Simulation summary

Crystal & Space group & Case & Theory & Result \\
\hline
cubic AcRuH3 & Pm-3m & - & r2SCAN meta-GGA & heat of formation -0.4 eV per atom \\
CsCl-type YMg & - & - & r2SCAN meta-GGA & magnetization M 0.0 Bohr magnetons per atom \\
orthorhombic Ta3O7F & Pmma & - & r2SCAN+rVV10 & calculated smallest direct band-gap energy Eg,dir 3.59 eV \\
monoclinic LiCdBS3 & Cc & - & r2SCAN+rVV10 & volume 20 Å^3/atom \\
wurtzite-derived orthorhombic ZnSnN2 & Pna2_1 & temperature: 300 & Boltzmann equation in r2SCAN & r2SCAN direction-averaged lattice thermal conductivity κL at 300 K 45.4 W/(m K); lattice thermal conductivity along the least conductive direction at 300 K (BTE, r2SCAN) 44.31 W/(m K); ratio of κL in the most conductive direction to that in the least conductive at 300 K (Boltzmann transport, r²SCAN) 1.05; mean relative phonon linewidth at 300 K (BTE, r2SCAN) 0.4 %; fractional contribution of intermode tunnelling to κph at T = 300 K from the phonon Boltzmann equation in r2SCAN 0.0 % \\
tetragonal SrAuSi3 & I4mm & - & r2SCAN meta-GGA & solar absorption efficiency of a flat surface 44 %; localised surface plasmon Q factor (−ε1/ε2) for 300 nm light 0.43; R(300 nm) 57 %; T_vis (daylight, 10 nm thick film) 20 %; polarization contrast in reflectance at 300 nm 7 points; second-largest principal plasma energy ħω_p as a fraction of the largest 1 \\
monoclinic Zn2BeTe3 & Cc & - & r2SCAN meta-GGA & conduction-band density of states effective mass 0.577 m_0; effective electron mass mn* in the direction of lowest mass 0.23 m_0; effective electron mass mn* in the direction of largest mass 0.65 m_0; vertical energy gap from the conduction band edge to the next band up 0.09 eV; hole density-of-states effective mass 1.305 m_0; hole effective mass in the lightest direction 0.421 m_0 \\
TlBa2BiS4 & P2/c & - & HSE06 hybrid DFT & calculated energy gap 2.3 eV \\
hexagonal MoNiP2 & P6_3/mmc & - & r2SCAN meta-GGA & electrical resistivity at 300 K 22 uOhm cm \\
Rb4CdP2 & R-3m & - & r2SCAN+rVV10 & calculated energy gap 0.9 eV \\
orthorhombic Na4Si5O12 & Ima2 & gap: HSE06, wavelength: 250, thickness: 500 & r2SCAN+rVV10 with independent particles and HSE06's gap, at 250 nm & index of refraction at λ = 250 nm (if hν is below the direct bandgap) 1.55; birefringence at 250 nm (if below the direct band gap) 0.010 \\
Zn2P2Se6 & P-31c & - & derived from a calculation of effective masses (r2SCAN on HSE06+D3's structure, without spin-orbit coupling) & r2SCAN mean in-plane electron effective mass me* 0.16 m_0 \\
rhombohedral K2B12H3Br9 & R3 & - & r2SCAN meta-GGA & volume 23 Å^3/atom \\
LiLaTe2 & P21/c & - & r2SCAN+rVV10 & heat of formation -1.6 eV per atom \\
cubic LiTl2Bi & Fm-3m & - & r2SCAN meta-GGA & solar absorption efficiency of a flat surface 37 %; localised surface plasmon Q factor (−ε1/ε2) for 300 nm light 2.03; R(300 nm) 78 %; T_vis (daylight, 10 nm thick film) 11 %; polarization contrast in reflectance at 300 nm 0 points; second-largest principal plasma energy ħω_p as a fraction of the largest 1 \\
trigonal ThHgAsP & P3m1 & - & HSE06 hybrid DFT & ion-clamped dielectric constant 14.05; min ω_opt(Γ) 37 cm-1; maximum zone-center phonon frequency with LO-TO splitting 338 cm-1 \\